1. romarchite (SnO), F substituting for O (F_O): DD-RSH-CAM (remark: this method missed its lab check) highest thermodynamically stable charge state 1 e, lower end of the stable charge-state range 0.00 e
2. ordered In₀.₇₅Al₀.₂₅As (P4̄3m), Mg substituting for Al (Mg_Al), an ordered alloy: r²SCAN+rVV10 with HSE06 band edges (remark: this method missed its lab check) highest thermodynamically stable charge state 0.00 e, lower end of the stable charge-state range -1 e
3. ordered Ge₀.₂₅Si₀.₇₅ (P4̄m2), Al substituting for Si (Al_Si), an ordered alloy, on the 2g site with 2 Si + 2 Ge neighbours at a mean 2.38 Å: r²SCAN with HSE06 band edges (remark: this method missed its lab check) highest thermodynamically stable charge state 0.00 e, lower end of the stable charge-state range -1 e
4. an adatom of Ti on free-standing monolayer phosphorene: HSE06 q_max (stable charge states) 1 e, lowest accessible stable charge state q 0.00 e
5. LiNbO3-type LiTaO₃, Mo substituting for Li (Mo_Li): r²SCAN with HSE06 band edges (remark: a further charge may be stable) highest thermodynamically stable charge state 5 e, lower end of the stable charge-state range -1 e
6. 3R-InSe, interstitial P (Pᵢ): DD-RSH-CAM (remark: a lower state may be missing; this method missed its lab check) highest thermodynamically stable charge state 1 e, lower end of the stable charge-state range -1 e
7. cubic BAs (F-43m), N on As's site: r²SCAN with HSE06 band edges highest thermodynamically stable charge state 0.00 e, lower end of the stable charge-state range -1 e
8. hexagonal CdSe, F substituting for Se (F_Se): DD-RSH-CAM (remark: this method missed its lab check) highest thermodynamically stable charge state 1 e, lower end of the stable charge-state range 0.00 e
9. 2H-MoSe₂, Sn substituting for Se (Sn_Se): r²SCAN+rVV10 with HSE06 band edges highest thermodynamically stable charge state 0.00 e, lower end of the stable charge-state range -2 e
10. ordered In₀.₁₂₅Al₀.₈₇₅N (Cm), interstitial Li (Liᵢ), an ordered alloy: DD-RSH-CAM (remark: a lower state may be missing; this method missed its lab check) highest thermodynamically stable charge state 1 e, lower end of the stable charge-state range 0.00 e
11. diamond (C), substitutional Fe dopant (Fe_C): HSE06 (remark: this method missed its lab check) highest thermodynamically stable charge state 1 e, lower end of the stable charge-state range -1 e
12. YAG (Y₃Al₅O₁₂) (Ia3̄d), W substituting for Y (W_Y): HSE06 highest thermodynamically stable charge state 3 e